Computed values

At the rev-vdW-DF2 level, the band of the Si-O stretch of OH bonded to Si (mixed with the motion of the slab's own bonds; the higher in wavenumber of 2 such; one mode per cell) at the reacting site before the step O-MoCl4* + H2O → O-MoCl3(OH)* + HCl (earlier: MoCl5 binds at O-H and loses Cl as HCl) on α-cristobalite SiO2(101) with 4.9 single silanols per nm² (1.6 nm² cell) (remark: not checked against measurements) shows an infrared intensity I⊥ (per cell, field perpendicular to the surface plane) of 7.9 km/mol.